First-principles data

We ran DFT-PBEsol on ZrV (space group Cmmm) (remark: doubtful) and found that its magnetic moment is 0.32 μB/atom.
We ran DFT-HSE06 on ordered InAs0.75P0.25 (space group P-43m) and found that its calculated direct gap E_g,dir is 0.444 eV.
We ran PBE+rVV10L on cubic perovskite VRbF3 and found that its magnetic moment is 0.00 μB/atom.
When Ga2InScSe6 (space group R3) is calculated with WC, the hole effective mass m_h* harmonically averaged over directions is 0.678 m_0.
When Ru2LaKO6 (space group P4/mmm) is calculated with DFT-PBEsol, the calculated density is 6.635 g/cm³, the avg. NN distance r_NN is 2.091 Å, the cell parameter a is 3.949 Å, the lattice constant c is 7.640 Å and the ⟨d_NN⟩ (K site, 12-fold coordination) is 2.868 Å.
We ran HSE06+D3(BJ) on GeSn2N4 (space group Pm) (under 2 GPa pressure) and found that its calculated E_gap is 1.81 eV.
We ran DFT-PBE on EuAl2Si2 (space group P-3m1) (remark: doubtful) and found that its density of states within about 0.2 eV of the Fermi energy is 0.618 states/eV per atom and its spin polarization near E_F is 74.99 %.
When Nb4Ta2C3 (space group Cm) is calculated with DFT-PBEsol, the volume is 13.7 Å^3/atom.